First-principles data

Cd4MnSe5 [I-4, no. 82]; r2SCAN+rVV10; n-type DOS effective mass: 0.14 m0; NC (300 K): 1.3e+18 per cm³; energy separation to the next conduction band of the same spin: 1.42 eV; hole effective mass mp*: 1.3 m0; valence band DOS mass: 3.1 m0; effective density of states for holes at room temperature: 1.3e+20 per cm³
Na2BaOTe [P4/mmm, no. 123]; r2SCAN+rVV10; n-type DOS effective mass: 0.58 m0; NC (300 K): 1.1e+19 per cm³; gap to the next-higher conduction band: 0.73 eV; hole effective mass mp*: 0.85 m0; valence band DOS mass: 7.4 m0; effective density of states for holes at room temperature: 5.1e+20 per cm³
MFM-300(V(IV)) (C16H6O10V2); r2SCAN+rVV10; n-type DOS effective mass: 2.3 m0; NC (300 K): 8.7e+19 per cm³; energy separation to the next conduction band of the same spin: 0.18 eV; energy offset to the CBM of the other spin channel: 0.76 eV; hole effective mass mp*: 2.1 m0; valence band DOS mass: 3.1 m0
CsKSn2O3 [R-3m, no. 166]; r2SCAN+rVV10; n-type DOS effective mass: 0.72 m0; NC (300 K): 1.5e+19 per cm³; gap to the next-higher conduction band: 0.00 eV; hole effective mass mp*: 0.27 m0; valence band DOS mass: 0.26 m0; effective density of states for holes at room temperature: 3.3e+18 per cm³
SrCuNiF6 [C2, no. 5]; r2SCAN+U; n-type DOS effective mass: 23 m0; NC (300 K): 2.8e+21 per cm³; energy separation to the next conduction band of the same spin: 2.72 eV; hole effective mass mp*: 48 m0; valence band DOS mass: 23 m0; effective density of states for holes at room temperature: 2.9e+21 per cm³
sodium antimony hexafluoride (NaSbF6) [Fm-3m, no. 225]; r²SCAN; n-type DOS effective mass: 0.89 m0; NC (300 K): 2.1e+19 per cm³; gap to the next-higher conduction band: 4.24 eV; hole effective mass mp*: 7.5 m0; valence band DOS mass: 24 m0; effective density of states for holes at room temperature: 3e+21 per cm³
Cd3Zn2TeSe4 [Imm2, no. 44]; r2SCAN+rVV10; n-type DOS effective mass: 0.10 m0; NC (300 K): 8.3e+17 per cm³; gap to the next-higher conduction band: 1.77 eV; hole effective mass mp*: 0.49 m0; valence band DOS mass: 1.4 m0; effective density of states for holes at room temperature: 4.2e+19 per cm³
SrCa2US6 [R3, no. 146]; r2SCAN+rVV10; n-type DOS effective mass: 41 m0; NC (300 K): 6.5e+21 per cm³; gap to the next-higher conduction band: 0.32 eV; hole effective mass mp*: 4.8 m0; valence band DOS mass: 11 m0; effective density of states for holes at room temperature: 8.7e+20 per cm³
LiLaIn2Cl6 [C2/m]; r2SCAN+rVV10; n-type DOS effective mass: 0.60 m0; NC (300 K): 1.2e+19 per cm³; gap to the next-higher conduction band: 0.56 eV; hole effective mass mp*: 2.0 m0; valence band DOS mass: 3.8 m0; effective density of states for holes at room temperature: 1.8e+20 per cm³
C10H10F6N2Ti [Ibam, no. 72]; r2SCAN+rVV10; n-type DOS effective mass: 9.9 m0; NC (300 K): 7.8e+20 per cm³; gap to the next-higher conduction band: 0.00 eV; hole effective mass mp*: 31 m0; valence band DOS mass: 27 m0; effective density of states for holes at room temperature: 3.5e+21 per cm³
C13H13Cl2NO [P2_1, no. 4]; r2SCAN+rVV10; n-type DOS effective mass: 8.2 m0; NC (300 K): 5.9e+20 per cm³; gap to the next-higher conduction band: 0.00 eV; hole effective mass mp*: 13 m0; valence band DOS mass: 7.7 m0; effective density of states for holes at room temperature: 5.4e+20 per cm³
Ag2Mo2O7 [P-1]; r²SCAN; n-type DOS effective mass: 4.2 m0; NC (300 K): 2.2e+20 per cm³; gap to the next-higher conduction band: 0.04 eV; hole effective mass mp*: 3.4 m0; valence band DOS mass: 3.9 m0; effective density of states for holes at room temperature: 1.9e+20 per cm³
CaSn2S4 [Ama2]; r2SCAN+rVV10; n-type DOS effective mass: 0.90 m0; NC (300 K): 2.1e+19 per cm³; gap to the next-higher conduction band: 0.59 eV; hole effective mass mp*: 0.64 m0; valence band DOS mass: 0.63 m0; effective density of states for holes at room temperature: 1.3e+19 per cm³
Ba4TiIr2O10 [Cmc21]; r²SCAN; n-type DOS effective mass: 6.7 m0; NC (300 K): 4.4e+20 per cm³; gap to the next-higher conduction band: 0.00 eV; hole effective mass mp*: 4.2 m0; valence band DOS mass: 8.2 m0; effective density of states for holes at room temperature: 5.9e+20 per cm³
Tl2MnIn2Cl6 [C2/m]; r2SCAN+U+rVV10; n-type DOS effective mass: 0.63 m0; NC (300 K): 1.3e+19 per cm³; energy separation to the next conduction band of the same spin: 0.39 eV; hole effective mass mp*: 1.1 m0; valence band DOS mass: 1.9 m0; effective density of states for holes at room temperature: 6.6e+19 per cm³
Ca3In2Ge3O12 garnet; r²SCAN; n-type DOS effective mass: 0.35 m0; NC (300 K): 5.2e+18 per cm³; gap to the next-higher conduction band: 2.14 eV; hole effective mass mp*: 7.3 m0; valence band DOS mass: 10 m0; effective density of states for holes at room temperature: 8.3e+20 per cm³